DFT results

With GGA-PBEsol, we obtain for the band of the wag of CH2 bonded to C and N (2 modes per cell) at the reacting site after the step O-H* + SiMe3(NC4H8) → O-SiMe2(NC4H8)* + CH4 on α-cristobalite SiO$_2$(101) surface with 4.9 single silanol groups per nm² (1.6 nm² cell) (remark: not checked against measurements; the product may have lower forms) an infrared intensity I$_⊥$ (per cell, field perpendicular to the surface plane) of 39 km/mol.